Computed values

Task: estimate the r²SCAN with independent particles and HSE06's gap result for Zn4Ga4Mo3O16 in P63mc.
Answer: high-frequency dielectric constant ε∞ in the independent-particle approximation 5.21, Abbe coefficient 11.8, spread in the absorption edge across light polarizations 0.02 eV, maximum theoretical power conversion efficiency (PCE) of a solar absorber layer 500 nm thick 4.1 % and abs. coeff. (589 nm) 0.00 per μm